DFT results

a single Nb-for-Al substitution 2.2 Å under the mixed Al–Ir termination of IrAl(110) was studied in rev-vdW-DF2, where its height of Nb relative to the top atomic plane of the clean surface equals -2.11 Å, its off-centre displacement of the niobium atom equals 0.14 Å, its distance from the niobium atom to its nearest iridium neighbor equals 2.52 Å, its distance from the niobium atom to its nearest aluminum neighbor equals 2.99 Å, its net Bader charge of Nb equals 1.49 e and its maximum host-atom displacement equals 0.15 Å.
Within r2SCAN ΔSCF on r2SCAN+rVV10 geometries, an O atom (bonded to C, and to Al of the surface) of intact adsorbed CF3COOH on bare NiAl(110) (coverage 1.08 per nm²) (remark: its lab check passed, but had no case like this) is found to have an E$_B$(O 1s) (E$_F$ = 0, calibrated to one experimental line) of 530.79 eV.
gaseous SnMe2(OMe) (name: methoxodimethyltin) was studied in ωB97X-D3(BJ), where its Hirshfeld charge on Sn equals 0.45 e, its lowest Hirshfeld charge on a single methyl ligand equals -0.10 e, its maximum Hirshfeld charge on a single methyl ligand equals -0.09 e, its Hirshfeld partial charge on the methoxido ligand equals -0.26 e, its net Hirshfeld spin population at the Sn site equals 0.66 and its Hirshfeld spin population on each methyl ligand equals 0.12.
Within LAK on r2SCAN geometries, Al-doped Si$_3$Ge (P-4m2, 1.5×10²¹ cm⁻³, 4.17% of Si sites substituted) (ordered alloy, periodic array of neutral dopants, site beside 2 Si and 2 Ge, at the undoped r2SCAN lattice, site symmetry mm2, no spin-orbit coupling) (remark: the same calculation in HSE06 missed its lab check; another form is close in energy, and other methods may prefer it) is found to have a calculated ΔE$_g$ (undoped host, same hole density, jellium background) of 0.030 eV, an optical mass of the pristine host at the same hole density with compensating jellium of 0.391 m_e and an unscreened ħω_p (undoped host, same hole concentration in jellium) of 2.31 eV.